First-principles data

trigonal barium lanthanum aluminum germanide (BaLaAl$_{2}$Ge$_{2}$) (P$\bar{3}$m1) / PET-OMat-S (machine-learned potential) (remark: without LO-TO splitting) / highest-frequency Γ mode without LO–TO splitting: 339 1/cm
tetragonal Nb-Rh-Zn compound NbRh$_{2}$Zn (I4/mmm) / DFT (PBEsol) (remark: without LO-TO splitting) / highest-frequency Γ mode without LO–TO splitting: 218 1/cm
tetragonal Ti-Pt-Ni-Zn compound TiPtNiZn (I$\bar{4}$m2) / DFT (r2SCAN) (remark: without LO-TO splitting) / highest-frequency Γ mode without LO–TO splitting: 279 1/cm
zinc blende magnesium selenide, +2.25% biaxial strain parallel to (111) / DFT (PBEsol) (remark: without LO-TO splitting) / highest-frequency Γ mode without LO–TO splitting: 261 1/cm
chalcopyrite silver aluminum selenide, external pressure of 1.5 GPa / DFT (PBEsol) (remark: without LO-TO splitting) / highest-frequency Γ mode without LO–TO splitting: 362 1/cm
tetragonal Ti-Ta-Nb compound TiTa$_{2}$Nb$_{3}$ (P4/mmm), uniaxially strained by +3% along [110] / HISS (remark: doubtful: it relaxed to a cell whose proportions differ from the given one's by over 8%; without LO-TO splitting) / highest-frequency Γ mode without LO–TO splitting: 273 1/cm
B2 TiRu (Pm$\bar{3}$m), uniaxially strained by -4.5% along [111] / DFT (PBEsol) (remark: without LO-TO splitting) / highest-frequency Γ mode without LO–TO splitting: 264 1/cm
KNa2AuO2 (Pnnm) / DFT (r2SCAN) (remark: without LO-TO splitting) / highest-frequency Γ mode without LO–TO splitting: 612 1/cm